crystal; space group; system; theory; remark; surface energy σ [J/m^2]
TaPt2Se3Te3; Cm; (010) surface, 5.8 Å film; HSE06 hybrid DFT; doubtful: it includes the strain energy of another functional's geometry; 0.48
Cu2SiS3; Cmc21; (110) surface, 5.4 Å film; r2SCAN meta-GGA; -; 0.40
WNi2; P6/mmm; (10-10) surface, 3.5 Å film; HISS; doubtful: it includes the strain energy of another functional's geometry; 2.13
Ag1 O8 P3(110) slab; C2/m; 4.1 Å thick film; DFT-LDA; doubtful: it includes the strain energy of another functional's geometry; 0.39
Al4 Cu1 Ni2(112̄0) slab; R3̄m; 10.1 Å thick film; MACE-MPA-0 (machine-learned potential); -; 1.43
La2 O3(0001) slab; R3̄c; 7.7 Å thick film; HISS+SOC; doubtful: it includes the strain energy of another functional's geometry; 1.09
Ca2BN2F; Pnma; (001) surface, 14.9 Å film; OFR2; doubtful: it includes the strain energy of another functional's geometry; 0.94
Co1 In1 Ir1 Sc1(110) slab; F4̄3m; 4.4 Å thick film; vdW-DF; doubtful: it includes the strain energy of another functional's geometry; 1.36
Ag7 Al1(100) slab; I4/mmm; 6.1 Å thick film; DFT-LDA; doubtful: it includes the strain energy of another functional's geometry; 1.44
Ga1 La2 Ni2(100) slab; Cmmm; 9.8 Å thick film; DFT (PBEsol); -; 1.24
Mo1 Pd3(112̄0) slab; R3̄m; 6.9 Å thick film; MEAM (force field); -; 1.97
Al1 Au6 Ba2 Mg1(112̄0) slab; R3̄m; 10.3 Å thick film; r2SCAN meta-GGA; -; 0.70
Br1 Te2 Th1 Tl1(010) slab; P2₁/m; 8.9 Å thick film; r2SCAN meta-GGA; -; 0.42
Au1 Br6 Cs2 Mn1(100) slab; I4/mmm; 7.7 Å thick film; HSE06 hybrid DFT; -; 0.08
Ba1 Cs2 I4(001) slab; C2/m; 9.3 Å thick film; r2SCAN meta-GGA; -; 0.11
Ag1 Au2 Co1 In1(112̄0) slab; P3m1; 6.5 Å thick film; HISS; doubtful: it includes the strain energy of another functional's geometry; 0.85
HgGe2S2; R-3m; (11-20) surface, 7.1 Å film; PET-OMAD-S (machine-learned potential); -; 0.30
Ag2 Al2 Ba1(100) slab; P4/nmm; 6.9 Å thick film; PET-OMat-S (machine-learned potential); -; 0.60
Ag1 Ba1 Ga1 Mg2(100) slab; I4mm; 4.7 Å thick film; MACE-MPA-0 (machine-learned potential); -; 0.60
Co2 Ni3 Pt1(010) slab; Amm2; 7.7 Å thick film; HSE06 hybrid DFT; doubtful: it includes the strain energy of another functional's geometry; 1.72
Se4 V3(0001) slab; P6₃/m; 8.3 Å thick film; PET-OMat-S (machine-learned potential); -; 0.65
As1 Cu3 Se4(010) slab; Pmn2₁; 13.4 Å thick film; DFT (PBEsol); -; 0.31
YZrCo2; P4/mmm; (110) surface, 9.0 Å film; DFT (PBEsol); -; 1.50
Ag2 Cu3(101̄1) slab; R3̄m; 9.4 Å thick film; EAM (force field); -; 1.24